First-principles data

InYO3 in Cm, #8
functional: SevenNet-0+D3(BJ) (machine-learned potential)
highest zone-centre vibration of the computed cell: 598.8 cm⁻¹
energy of mixing from Y2O3 and In2O3 in the C2/m structure: 12.33 meV/atom

Sn2Ir2Cu in C2/m, #12
functional: SevenNet-l3i5 (machine-learned potential)
highest zone-centre vibration of the computed cell: 188.5 cm⁻¹